HSE run on Ba2BiLiSr2Te3 in P63/mmc finished: theoretical electronic band gap = 1.3 eV
the study of doping limits (r2SCAN+rVV10, against HSE06's band edges) run on B3SSe2 in C2/m finished: p-type dopability limit above the valence band edge = -1.73 eV, E_CBM − E_pin for n-type doping = 0.22 eV
r²SCAN run on C4NNbTi4 in I4/m finished: calculated density = 5.62 g/cm^3, energy above the convex hull of competing phases = 27 meV/atom, energy of cohesion = 7.16 eV/atom, density of states at the Fermi level = 0.30 per eV per atom
r²SCAN run on ordered Na0.5Li0.5YC in I4/mmm finished: volume per atom = 20 Å³ per atom